Simulation summary

Task: estimate the DFT-PBE result for SnNbBa2O6 (P4/mmm, no. 123) (biaxially strained by -1.5% in the (001) plane).
Answer: strain along the (001) plane normal 1.036 %

Q: What does PBE+D3(BJ) give for ZnMg2Cl6 (C2/m, no. 12) (biaxially strained by +1% in the (001) plane) (remark: doubtful)?
A: The strain along the (001) plane normal is -0.642 %.

Q: What does DFT-PBE give for RuPdGe (P4/nmm) (+3% biaxial strain in the (001) plane)?
A: The strain along the (001) plane normal is -3.812 %.

Q: What does DFT-PBE give for Al5NiCo4 (P4/m, no. 83) (biaxially strained by -1.2% in the (001) plane)?
A: The strain along the (001) plane normal is 1.721 %.

Q: What does DFT-PBE give for Si5CGe4 (I-4m2, no. 119) (biaxially strained by +1% in the (001) plane)?
A: The strain along the (001) plane normal is -0.720 %.

Q: What does DFT-PBEsol give for In4P2AsSb (P-4m2) (-0.75% biaxial strain in the (001) plane)?
A: The strain along the (001) plane normal is 0.824 %.

Task: estimate the DFT-PBEsol result for bismuth oxyselenide (I4/mmm, no. 139) (biaxially strained by -0.8% in the (001) plane).
Answer: strain along the (001) plane normal 0.622 %

Task: estimate the DFT-PBEsol result for GaAlAs2 (P-4m2, no. 115) (biaxially strained by -1.6% in the (001) plane).
Answer: strain along the (001) plane normal 1.519 %

Q: What does DFT-PBE give for kesterite SnHgCu2Se4 (biaxially strained by -1% in the (001) plane)?
A: The strain along the (001) plane normal is 1.298 %.

Q: What does DFT-PBEsol give for argutite (germanium(IV) oxide) (biaxially strained by +1.2% in the (001) plane)?
A: The strain along the (001) plane normal is -0.711 %.

Task: estimate the DFT-PBEsol result for InGa5Al2N8 (I-4m2) (+1% biaxial strain in the (001) plane).
Answer: strain along the (001) plane normal -1.131 %

Task: estimate the DFT-PBEsol result for hafnium zirconate (P-4m2, no. 115) (biaxially strained by -3% in the (001) plane).
Answer: strain along the (001) plane normal 1.540 %

Q: What does DFT-r2SCAN give for CaIn2Si2 (P4mm) (+2% biaxial strain in the (001) plane)?
A: The strain along the (001) plane normal is -1.218 %.

Q: What does DFT-PBE give for Fe2Ni2N (P4/mmm) (-1.2% biaxial strain in the (001) plane)?
A: The strain along the (001) plane normal is 0.827 %.

Q: What does DFT-PBEsol give for TiWRu2 (P4/mmm) (+1.5% biaxial strain in the (001) plane)?
A: The strain along the (001) plane normal is -1.490 %.

Task: estimate the DFT-PBEsol result for SnSi11 (P-4m2, no. 115) (biaxially strained by +2% in the (001) plane).
Answer: strain along the (001) plane normal -1.682 %